crystal & system & functional & remark & ferroelectric switching barrier [meV per formula unit] & energy of the switched state relative to the initial state, with the dopant sites unchanged [meV per formula unit] & spontaneous polarization P$_s$ (half the switched charge along c) [μC/cm²] \\
\hline
polar Pca2₁ phase of HfO$_2$ with 12.5 cat.% Ti & stress-free, one quasi-random Hf28Ti4O64 cell, uniform polarization reversal with oxygen crossing the cation planes, through Pbcm & PBEsol & not checked against measurements & 134.7 & -0.2 & 69.0 \\
polar orthorhombic (Pca21) ZrO2 with Ge on 6.25% of the cation sites, with the dopants filling adjacent cation planes in turn, normal to the polar phase's b axis & stress-free, Zr30Ge2O64 cell, uniform polarization reversal with the polar and spacer layers swapping roles & LDA & not checked against measurements & 6.2 & 0.0 & 46.4 \\